When BCl₃ adsorbed on bare α-quartz SiO₂(0001) with siloxane-bridge termination (adsorbed without dissociation, 0.70/nm²) is calculated with r²SCAN+rVV10, the substrate deformation energy E_def,sub is 0.00 eV, the adsorbate strain energy (distortion/interaction analysis) is 0.00 eV, the interaction energy between the deformed adsorbate and the deformed surface is -0.33 eV, the E_ads,nl (nonlocal dispersion part of the adsorption energy) is -0.23 eV, the ΔZPVE upon adsorption is 0.01 eV and the highest harmonic vibrational frequency of the adsorbate is 950 cm-1.